Simulation summary

Task: estimate the r2SCAN+rVV10 result for B14Se2S3 in Cm.
Answer: volume 12.1 Å³/atom

Q: What does r2SCAN+D4 give for (CO2)(Cl2) in R-3m?
A: The energy of formation is -0.87 eV/atom.

Task: estimate the r2SCAN meta-GGA result for monoclinic NbTcO$_{4}$ in #7.
Answer: largest atomic moment 1.09 μB, magnetisation 0.00 T and lead of parallel spins over the best other order -167 meV per magnetic atom

Q: What does r2SCAN meta-GGA give for rhombohedral V$_{2}$Re$_{3}$Ru$_{2}$Al$_{3}$ in #166 (spin-restricted)?
A: The density is 11.44 g/cm³, the cohesive energy is 5.93 eV/atom and the states at Fermi level is 0.72 per eV per atom.

Q: What does r2SCAN+rVV10 give for monoclinic VPSO$_{7}$ in #4 (remark: the magnetic order is undecided)?
A: The net moment is 0.20 μB/atom.

Q: What does r2SCAN meta-GGA give for orthorhombic NbCoGe in #62?
A: The shear modulus is 110.6 GPa and the Young's modulus is 284 GPa.

Q: What does r2SCAN meta-GGA give for hexagonal TaV$_{2}$C$_{2}$P in #194?
A: The volume is 11.1 Å³/atom.

Q: What does r2SCAN+rVV10 give for RbFeF4 in Pbcm?
A: The energy of formation is -2.85 eV/atom.

Task: estimate the r2SCAN+rVV10 result for LaOs2Ge2 in I4/mmm.
Answer: energy of formation -0.47 eV/atom

Task: estimate the r2SCAN meta-GGA result for monoclinic GdSc$_{4}$N$_{5}$ in #12.
Answer: largest atomic moment 6.86 μB, magnetisation 0.67 T and lead of parallel spins over the best other order 0.0 meV per magnetic atom

Task: estimate the DFT (PBE) result for Ti4Re3Ru in Im-3m.
Answer: density 11.76 g/cm³, energy above competing phases 0 meV/atom, cohesive energy 6.90 eV/atom and states at Fermi level 0.61 per eV per atom

Q: What does DFT (PBE) give for monoclinic LaBiCu$_{2}$S$_{4}$ in #4?
A: The density is 5.95 g/cm³, the energy above competing phases is 29 meV/atom and the cohesive energy is 4.11 eV/atom.